{"compound": "TlBeCrTe3", "space_group": "P21/m, no. 11", "method": "r2SCAN+rVV10", "formation energy per atom [eV/atom]": -0.38}
{"compound": "Mn2FeSi", "space_group": "I4/mmm, no. 139", "method": "r2SCAN meta-GGA", "formation energy per atom [eV/atom]": -0.23}